Simulation summary

| compound | method | result |
|---|---|---|
| the gas-phase ligand exchange MoO2Br2 + TiCl4 → MoO2BrCl + TiBrCl3 | ωB97X-D3(BJ) | internuclear separation of the reacting Mo–Br bond in the first reactant 2.38 Å; Mayer bond order of the reacting Mo-Br bond in the first reactant 1.03; first reactant's Hirshfeld charge on molybdenum 0.83 e; length of the titanium–chlorine bond that reacts in the second reactant 2.16 Å; Ti-Cl Mayer BO (reacting bond, reactant 2) 1.20; net atomic charge of Ti in the second reactant from Hirshfeld analysis 0.42 e |
| the gas-phase ligand exchange MoBr4 + SiH2I2 → MoBr3I + SiH2BrI | ωB97X-D3(BJ) | internuclear separation of the reacting Mo–Br bond in the first reactant 2.36 Å; Mayer bond order of the reacting Mo-Br bond in the first reactant 1.17; first reactant's Hirshfeld charge on molybdenum 0.49 e; length of the silicon–iodine bond that reacts in the second reactant 2.41 Å; Si-I Mayer BO (reacting bond, reactant 2) 1.18; net atomic charge of Si in the second reactant from Hirshfeld analysis 0.24 e |